DFT results

When N incorporated on the O sublattice next to Sc incorporated on the Hf sublattice in monoclinic hafnium dioxide (charge +1, spin 1/2, on the O site with 3 Hf at a mean 2.08 Å, about C1 symmetry, nucleus: Hf with 7 O at 2.03 to 2.25 Å, 3.09 Å from the atom with the most spin) is calculated with PBEsol on HSE06 geometries, the ∫(ρ↑ − ρ↓) dV over the atom's Voronoi cell is 0.013 electrons. We ran DFT-HSE06 on Mn incorporated on the Si sublattice in zinc-blende carborundum (3C polytype, charge 0, spin 3/2, about Cs symmetry, nucleus: Mn with 4 C at 1.97 to 1.99 Å, part of the defect and with the most spin) and found that its ∫(ρ↑ − ρ↓) dV over the atom's Voronoi cell is 3.360 electrons, its atomic s spin population ρ_s (PAW sphere) is 0.027 electrons, its l = 1 component of the spin population in the atom's PAW sphere is 0.015 electrons and its integrated d spin density inside the atomic PAW sphere is 3.218 electrons. We ran r2SCAN on HSE06 geometries on Ga incorporated on the Zr sublattice next to an O vacancy in monoclinic zirconium oxide [P21/c, monoclinic] (charge 0, spin 1/2, on the O site with 3 Zr at a mean 2.09 Å, about C1 symmetry, nucleus: Zr with 7 O at 2.06 to 2.29 Å, 3.4 Å from the atom with the most spin) (remark: this charge is never the stable one) and found that its ∫(ρ↑ − ρ↓) dV over the atom's Voronoi cell is 0.007 electrons. We ran r2SCAN on HSE06 geometries on Au on Si's site next to interstitial vanadium (V, which isn't a vacancy) in diamond cubic Si [Fd-3m] (charge +1, spin 1/2, about C2v symmetry, nucleus: Au with 4 Si at 2.40 to 2.46 Å and 1 V at 2.75 Å, part of the defect, 2.75 Å from the atom with the most spin) (remark: the ground state is unsure; may be spin-contaminated) and found that its ∫(ρ↑ − ρ↓) dV over the atom's Voronoi cell is -0.237 electrons. We ran DD-PBE0 on HSE06 geometries on Al incorporated on the Zr sublattice next to an O vacancy in hafnium zirconate (HfZrO4) [Pc, monoclinic] (polar orthorhombic phase, Hf and Zr in alternate (001) planes, charge 0, spin 1/2, on the O site with 2 Hf and 2 Zr at a mean 2.19 Å, about C1 symmetry, nucleus: Hf with 6 O at 2.03 to 2.23 Å, 3.52 Å from the atom with the most spin) and found that its ∫(ρ↑ − ρ↓) dV over the atom's Voronoi cell is 0.185 electrons. When Bi at a substitutional site next to P at a substitutional site in diamond-cubic germanium [Fd-3m, cubic] (at the measured lattice, charge +1, spin 1/2, about Cs symmetry, nucleus: Ge with 4 Ge at 2.44 to 2.45 Å, 10.46 Å from the atom with the most spin, mean of 2 alike) is calculated with DFT-HSE06 (remark: this charge is never the stable one), the ∫(ρ↑ − ρ↓) dV over the atom's Voronoi cell is 0.011 electrons, the atomic s spin population ρ_s (PAW sphere) is 0.003 electrons and the l = 1 component of the spin population in the atom's PAW sphere is 0.003 electrons. When O incorporated on the P sublattice next to S incorporated on the P sublattice in cubic gallium(III) phosphide (charge +1, spin 1/2, about Cs symmetry, nucleus: P with 4 Ga at 2.34 to 2.37 Å, 6.03 Å from the atom with the most spin) is calculated with DD-PBE0 on HSE06 geometries (remark: this charge is never the stable one), the ∫(ρ↑ − ρ↓) dV over the atom's Voronoi cell is 0.012 electrons.